V$_{2}$H (P$\bar{4}$m2) by r²SCAN => net moment 0.0 μB/atom
Li$_{2}$In$_{3}$ (I4/mmm) by r²SCAN => net moment 0.0 μB/atom
La$_{6}$Co$_{13}$Pb (I4/mcm) by r²SCAN => net moment 1.0 μB/atom
BaPd$_{2}$Zn$_{3}$ (Cmcm) by r²SCAN => net moment 0.0 μB/atom
O3-NaCoO$_{2}$ (R$\bar{3}$m) by r²SCAN+U => net moment 0.0 μB/atom
CuPtSbSe$_{3}$ (P2$_{1}$) by r²SCAN => net moment 0.0 μB/atom
Hf$_{3}$Mo$_{3}$Ir$_{2}$ (R32) by r²SCAN => net moment 0.0 μB/atom
Zr$_{2}$N (P$\bar{3}$m1) by r²SCAN => net moment 0.2 μB/atom
V2RuB2 (Cmmm) by r²SCAN => net moment 0.0 μB/atom
NaCrTc$_{2}$O$_{6}$ (R3) by r²SCAN+U => net moment 0.0 μB/atom
MnP$_{2}$O$_{6}$ (I$\bar{4}$2m) by PBE => net moment 0.0 μB/atom
Sr$_{2}$La$_{2}$Cr$_{3}$MoO$_{12}$ (C2/m) by r²SCAN => net moment 0.1 μB/atom
U2AsS (R-3m) by r²SCAN => net moment 1.4 μB/atom
ScThS3 (Cmcm) by r²SCAN+rVV10 => net moment 0.0 μB/atom
MgS$_{3}$ (P$\bar{4}$2$_{1}$m) by r²SCAN => net moment 0.0 μB/atom
Ba$_{2}$AgSb (Fm$\bar{3}$m) by HSEsol => net moment 0.0 μB/atom